Simulation summary

Calculations on Sc₄Zn (No. 139) with PET-OMat-S (machine-learned potential) yield a formation energy from the elements of -0.1 eV atom⁻¹.
With PET-OMAD-S (machine-learned potential), we obtain for N₄Nb₂VZr (No. 25) a formation energy from the elements of -1.4 eV atom⁻¹.
Calculations on Al₂CNb₃ (No. 213) with OFR2 (remark: doubtful: it includes the strain energy of another functional's geometry) yield a formation energy from the elements of -0.6 eV atom⁻¹.
Calculations on NiPt₃RhW (No. 63) with TM (remark: doubtful: it includes the strain energy of another functional's geometry) yield a formation energy from the elements of -0.1 eV atom⁻¹.
Calculations on TlSe-type In₀.₅Ga₀.₅Se with LDA (remark: doubtful: it includes the strain energy of another functional's geometry) yield a formation energy from the elements of -0.4 eV atom⁻¹.
With MACE-MPA-0 (machine-learned potential), we obtain for CoIn₂Sc₃ (No. 123) a formation energy from the elements of -0.4 eV atom⁻¹.
With TM, we obtain for cubic Sc2O3 (Ia-3) (remark: doubtful: it includes the strain energy of another functional's geometry) a formation energy from the elements of -3.6 eV atom⁻¹. As measured, it has a formation enthalpy of -1910.6 kJ/mol.
Calculations on Fe₅Ni₇ (No. 12) with r²SCAN yield a formation energy from the elements of -0.1 eV atom⁻¹.